Ag2ScAlSe4 (space group Pmn21) by r²SCAN+rVV10 → calculated least direct gap 1.99 eV
Ba2TeS (space group R-3m) by HSE06 → calculated least direct gap 2.69 eV, calculated band gap with spin-orbit coupling 2.08 eV, calculated least direct gap with spin-orbit coupling 2.55 eV
NiPdO3 (space group #148) by HSE06 → calculated least direct gap 2.92 eV
Ba3RuO6 (space group C2/m) by HSE06 → calculated least direct gap 1.26 eV
CuPtPSe2 (space group #36) by HSE06 → calculated least direct gap 0.85 eV, calculated band gap with spin-orbit coupling 0.14 eV, calculated least direct gap with spin-orbit coupling 0.88 eV
Ba3CaPa2N6 (space group #12) by HSE06 → calculated least direct gap 0.99 eV, calculated band gap with spin-orbit coupling 0.82 eV, calculated least direct gap with spin-orbit coupling 0.82 eV
NiB2O4 (space group #15) by HSE06 → calculated least direct gap 5.38 eV
Na3CePu2S6 (space group #12) by r2SCAN → calculated least direct gap 0.25 eV, calculated band gap with spin-orbit coupling 0.32 eV
RbMnP (space group #129) by HSE06 → calculated least direct gap 1.94 eV
CaCu3Ga2Nb2O12 (space group #201) by HSE06 → calculated least direct gap 3.62 eV
Hg4BeSe5 (space group #82) by HSE06 → calculated least direct gap 0.62 eV, calculated band gap with spin-orbit coupling 0.50 eV, calculated least direct gap with spin-orbit coupling 0.50 eV
Na2ZnAsH (space group #11) by HSE06 → calculated least direct gap 2.10 eV, calculated band gap with spin-orbit coupling 1.97 eV
PdTcO5 (space group #1) by HSE06 → calculated least direct gap 2.29 eV
Sr2GeS4 (space group #11) by HSE06 → calculated least direct gap 3.48 eV, calculated band gap with spin-orbit coupling 3.41 eV
BaSO3 (space group #6) by HSE06 → calculated least direct gap 6.13 eV, calculated band gap with spin-orbit coupling 6.00 eV
Na2MgSnBr6 (space group #146) by HSE06 → calculated least direct gap 4.01 eV, calculated band gap with spin-orbit coupling 3.80 eV, calculated least direct gap with spin-orbit coupling 3.95 eV
TiRuIrAl (space group #216) by HSE06 → calculated least direct gap 1.01 eV, calculated band gap with spin-orbit coupling 0.91 eV, calculated least direct gap with spin-orbit coupling 1.00 eV
Mg2ScNpN4 (space group #10) by HSE06 → calculated least direct gap 2.36 eV
AuSbS2 (space group #2) by HSE06 → calculated least direct gap 1.89 eV, calculated band gap with spin-orbit coupling 1.70 eV, calculated least direct gap with spin-orbit coupling 1.85 eV
KGeBS4 (space group P21) by r2SCAN → calculated least direct gap 2.52 eV
Sr2Ge3O8 (space group #14) by HSE06 → calculated least direct gap 4.86 eV, calculated band gap with spin-orbit coupling 4.86 eV
BiKrF7 (space group #14) by HSE06 → calculated least direct gap 4.74 eV, calculated band gap with spin-orbit coupling 4.72 eV, calculated least direct gap with spin-orbit coupling 4.72 eV
La2MgGeO6 (space group R-3) by HSE06 → calculated least direct gap 6.11 eV, calculated band gap with spin-orbit coupling 5.98 eV
Rb3LiSe2 (space group Ibam) by r²SCAN+rVV10 → calculated least direct gap 2.26 eV
ZnMnAs2O7 (space group #14) by HSE06 → calculated least direct gap 3.17 eV
C12H12CdI2N6 (space group P-1) by HSE06 → calculated least direct gap 2.33 eV, calculated band gap with spin-orbit coupling 2.23 eV, calculated least direct gap with spin-orbit coupling 2.23 eV
MgZrTeO6 (space group #163) by HSE06 → calculated least direct gap 4.75 eV, calculated band gap with spin-orbit coupling 4.76 eV, calculated least direct gap with spin-orbit coupling 4.76 eV
BaFeP2O7 (space group #14) by HSE06 → calculated least direct gap 4.25 eV
Cs2NaRhH6 (space group P-3m1) by HSE06 → calculated least direct gap 4.44 eV, calculated band gap with spin-orbit coupling 4.29 eV, calculated least direct gap with spin-orbit coupling 4.36 eV
Ag2VF6 (space group P42/mnm) by HSE06 → calculated least direct gap 2.90 eV
Bi5CuS8 (space group #216) by r²SCAN+rVV10 → calculated least direct gap 1.36 eV, calculated band gap with spin-orbit coupling 0.92 eV
KAuTe2 (space group #127) by HSE06 → calculated least direct gap 1.52 eV, calculated band gap with spin-orbit coupling 0.94 eV, calculated least direct gap with spin-orbit coupling 1.35 eV